Calculated properties

r2SCAN+rVV10 with HSE06 band edges predicts that the tantalum dioxide (100)/dysprosium oxide (110) interface (remark: this method failed a lab check: a barrier's change between two metals on one substrate; 4f levels left out) has a barrier height ΦBn of 1.69 eV and a barrier height ΦBp of 3.80 eV.
r2SCAN+rVV10 with HSE06 band edges gives the rock salt-structured strontium oxide (001)/cobalt(0001) interface a barrier height ΦBn of 2.29 eV.
r2SCAN+rVV10 predicts that tungsten ditelluride (001) deposited on triclinic HZO(110) [baddeleyite (110)] (remark: this method failed a lab check: work of separation) has a separation work of 0.416 J m⁻².
r2SCAN+rVV10 predicts that Ti5Si4(100) deposited on yttrium orthosilicate (10-1) has a shortest interatomic distance across the interface of 1.98 Å and an interfacial dipole of 1.20 eV.
r2SCAN+rVV10 with HSE06 band edges predicts that the bismuth(0001)/1L-PtSe2 contact (remark: this method failed a lab check: a barrier's change between two contacts, against spectra) has a barrier height ΦBn of 0.401 eV and a barrier height ΦBp of 1.34 eV.
a dielectric-dependent hybrid with spin–orbit coupling predicts that the β-AlIn0.25Ga0.75O3/β-Al0.5In0.25Ga1.25O3 heterojunction (substrate: β-Ga2O3(010)) (remark: this method failed a lab check: barrier for holes) has a ΔEv (first layer relative to the second layer) of -0.165 eV.
r2SCAN+rVV10 gives FeAl6(100) deposited on YNiBi(110) a shortest interatomic distance across the interface of 2.36 Å and an interfacial dipole of 0.285 eV.
r2SCAN+rVV10 predicts that magnesium(0001) deposited on calcium orthostannate (010) has a shortest interatomic distance across the interface of 1.99 Å.
r2SCAN+rVV10 gives indium(110) deposited on HoHg(100), coincidence cell 3 a separation work of 2.34 J m⁻², a shortest interatomic distance across the interface of 3.12 Å and a ΔΦ (film relative to the substrate) of 0.601 eV.
r2SCAN+rVV10 gives hafnium nitride chloride/cadmium iodide bilayer a binding energy Eb of 10.8 meV Å⁻², an interfacial distance of 3.58 Å and an interfacial dipole of -0.0367 eV.
r2SCAN gives silver tetracyanoborate (AgBC4N4) [P-43m, no. 215] an in-plane strain for the best match to the Si(111) substrate without symmetry breaking of 5.2 %, a minimum coincidence cell area A_min on Si(111) (misfit ≤ 2%) of 167 Å², an ε_misfit for the best simple lattice match to Si(111) without symmetry breaking of 5.2 % and a strain ε at the optimal simple lattice match with Si(111) of 5.2 %.
r2SCAN+rVV10 with HSE06 band edges gives Cmc21 Rb2S3(110) on Fm-3m BaS(100) a ΔEv (film relative to the substrate) of 0.830 eV and a ΔEc (film relative to the substrate) of 0.160 eV.